r²SCAN+rVV10 run on PbO (Pbcm) finished: exfoliation energy (E_exf) = 22.4 meV Å⁻², exfoliation energy = 73 meV/atom, single-layer ionisation potential = 5.07 eV
r²SCAN+rVV10 run on orthorhombic Ti-Cu-Bi compound TiCuBi (Pmma, no. 51) finished: exfoliation energy (E_exf) = 28.1 meV Å⁻², exfoliation energy = 59 meV/atom, exfoliation energy E_exf referenced to a more stable stacking sequence = 29.9 meV Å⁻², monolayer density of states at the Fermi level = 0.49 per eV per atom, monolayer work function = 4.12 eV
r²SCAN+rVV10 run on monoclinic Ba-Rh-Ir compound Ba₈RhIr₂ (C2/m, no. 12) finished: exfoliation energy (E_exf) = 35.5 meV Å⁻², exfoliation energy = 211 meV/atom, exfoliation energy E_exf referenced to a more stable stacking sequence = 36.1 meV Å⁻², monolayer density of states at the Fermi level = 0.86 per eV per atom, monolayer work function = 2.53 eV
r²SCAN+rVV10 run on WS2 (P-6m2) finished: exfoliation energy (E_exf) = 14.4 meV Å⁻², exfoliation energy = 42 meV/atom, exfoliation energy E_exf referenced to a more stable stacking sequence = 22.4 meV Å⁻², single-layer ionisation potential = 5.95 eV
r²SCAN+rVV10 run on rhombohedral tin selenide (Sn₃Se₄) (R3̄m, no. 166) finished: exfoliation energy (E_exf) = 20.7 meV Å⁻², exfoliation energy = 42 meV/atom, exfoliation energy E_exf referenced to a more stable stacking sequence = 21.2 meV Å⁻², monolayer density of states at the Fermi level = 0.41 per eV per atom, monolayer work function = 5.24 eV
r²SCAN+rVV10 run on Ag2Cu2Cl5 (P21/m) finished: exfoliation energy (E_exf) = 19.3 meV Å⁻², exfoliation energy = 49 meV/atom, single-layer ionisation potential = 6.44 eV, χ (monolayer) = 6.05 eV
r²SCAN+rVV10 run on trigonal Nb₃SeBr₇ (P3m1, no. 156) finished: exfoliation energy (E_exf) = 17.0 meV Å⁻², exfoliation energy = 68 meV/atom, vacuum potential jump across the isolated layer = 0.75 eV, out-of-plane distance between a layer's outermost nuclei = 3.59 angstrom, lattice strain on going from bulk to free-standing monolayer = 0.0 %
r²SCAN+rVV10 run on triclinic Zr₂Te₄O₁₁Br₂ (P1̄, no. 2) finished: exfoliation energy (E_exf) = 32.7 meV Å⁻², exfoliation energy = 69 meV/atom, exfoliation energy without layer relaxation = 41.2 meV Å⁻²
r²SCAN+rVV10 run on trigonal manganese gallium sulfide (Mn₂Ga₂S₅) (P3̄m1, no. 164) finished: exfoliation energy (E_exf) = 16.3 meV Å⁻², exfoliation energy = 21 meV/atom, single-layer ionisation potential = 4.68 eV, χ (monolayer) = 3.75 eV
r²SCAN+rVV10 run on monoclinic AgCrP₂S₆ (P2/c, no. 13) finished: exfoliation energy (E_exf) = 16.5 meV Å⁻², exfoliation energy = 51 meV/atom, single-layer ionisation potential = 6.28 eV, χ (monolayer) = 4.59 eV
r²SCAN+rVV10 run on Mg2IBr3 (P-3m1) finished: exfoliation energy (E_exf) = 11.0 meV Å⁻², exfoliation energy = 48 meV/atom, single-layer ionisation potential = 7.27 eV, χ (monolayer) = 2.03 eV
r²SCAN+rVV10 run on monoclinic potassium lithium lead selenide (KLiPbSe₂) (C2/m, no. 12) finished: exfoliation energy (E_exf) = 17.3 meV Å⁻², exfoliation energy = 66 meV/atom, exfoliation energy E_exf referenced to a more stable stacking sequence = 21.7 meV Å⁻²
r²SCAN+rVV10 run on monoclinic hafnium tin sulfide (HfSnS₄) (P2/m, no. 10) finished: exfoliation energy (E_exf) = 16.7 meV Å⁻², exfoliation energy = 64 meV/atom, single-layer ionisation potential = 6.92 eV
r²SCAN+rVV10 run on tetragonal SiSe₂ (P4̄m2, no. 115) finished: exfoliation energy (E_exf) = 16.3 meV Å⁻², exfoliation energy = 69 meV/atom, single-layer ionisation potential = 5.10 eV, χ (monolayer) = 3.63 eV
r²SCAN+rVV10 run on Sr4S3 (R-3m) finished: exfoliation energy (E_exf) = 74.2 meV Å⁻², exfoliation energy = 165 meV/atom, monolayer density of states at the Fermi level = 0.50 per eV per atom, monolayer work function = 3.62 eV, out-of-plane distance between a layer's outermost nuclei = 10.56 angstrom
r²SCAN+rVV10 run on monoclinic lithium niobium oxide (Li₂Nb₄O₁₁) (C2/m, no. 12) finished: exfoliation energy (E_exf) = 21.6 meV Å⁻², exfoliation energy = 38 meV/atom, exfoliation energy without layer relaxation = 41.2 meV Å⁻², single-layer ionisation potential = 7.12 eV
r²SCAN+rVV10 run on orthorhombic rubidium thallium niobium oxide (RbTl₂NbO₄) (Pmn2₁, no. 31) finished: exfoliation energy (E_exf) = 14.4 meV Å⁻², exfoliation energy = 43 meV/atom, exfoliation energy E_exf referenced to a more stable stacking sequence = 15.6 meV Å⁻², single-layer ionisation potential = 5.28 eV
r²SCAN+rVV10 run on Zr2SbSe6 (C2/m) finished: exfoliation energy (E_exf) = 17.0 meV Å⁻², exfoliation energy = 72 meV/atom, exfoliation energy E_exf referenced to a more stable stacking sequence = 18.8 meV Å⁻², monolayer density of states at the Fermi level = 0.22 per eV per atom, monolayer work function = 5.81 eV
r²SCAN+rVV10 run on monoclinic NiPSe₃ (C2/m, no. 12) finished: exfoliation energy (E_exf) = 17.8 meV Å⁻², exfoliation energy = 58 meV/atom, single-layer ionisation potential = 5.78 eV, χ (monolayer) = 4.36 eV
r²SCAN+rVV10 run on monoclinic AlVTe₂O₈ (P2₁/c, no. 14) finished: exfoliation energy (E_exf) = 35.1 meV Å⁻², exfoliation energy = 62 meV/atom, single-layer ionisation potential = 7.57 eV, χ (monolayer) = 4.18 eV
r²SCAN+rVV10 run on hexagonal iron gallium sulfide (Fe₂Ga₂S₅) (P6₃/mmc, no. 194) finished: exfoliation energy (E_exf) = 16.9 meV Å⁻², exfoliation energy = 22 meV/atom, monolayer density of states at the Fermi level = 0.55 per eV per atom, monolayer work function = 4.15 eV, out-of-plane distance between a layer's outermost nuclei = 11.62 angstrom
r²SCAN+rVV10 run on trigonal iron tungsten telluride (FeWTe₂) (P3m1, no. 156) finished: exfoliation energy (E_exf) = 26.1 meV Å⁻², exfoliation energy = 86 meV/atom, vacuum potential jump across the isolated layer = 0.32 eV, out-of-plane distance between a layer's outermost nuclei = 3.70 angstrom
r²SCAN+rVV10 run on hexagonal GdHIBr (P6₃mc, no. 186) finished: exfoliation energy (E_exf) = 14.3 meV Å⁻², exfoliation energy = 48 meV/atom, vacuum potential jump across the isolated layer = 0.18 eV
r²SCAN+rVV10 run on monoclinic uranium tin selenide (USnSe₄) (C2/m, no. 12) finished: exfoliation energy (E_exf) = 16.8 meV Å⁻², exfoliation energy = 77 meV/atom, monolayer density of states at the Fermi level = 0.27 per eV per atom, monolayer work function = 5.48 eV, single-layer total magnetization = 1.66 μB per formula unit